AlN, pair made of interstitial N and interstitial N ($\mathrm{N_{i}}$–$\mathrm{N_{i}}$), charge +1, spin 1/2, about C1 symmetry, nucleus: N with 2 N at 1.34 to 1.39 Å and 1 Al at 1.78 Å, part of the defect, 1.34 Å from the atom with the most spin
functional: r2SCAN on HSE06 geometries
¹⁴N nuclear quadrupole coupling constant: 4.78 MHz
Voronoi spin population of the atom: 0.312 electrons

cubic BN, Cr dopant on a B site (CrB), charge -2, spin 5/2, about Td symmetry, nucleus: N with 3 B at 1.48 Å and 1 Cr at 1.88 Å, 1.88 Å from the atom with the most spin, mean of 4 alike
functional: r2SCAN on HSE06 geometries
¹⁴N nuclear quadrupole coupling constant: -2.90 MHz
Voronoi spin population of the atom: 0.080 electrons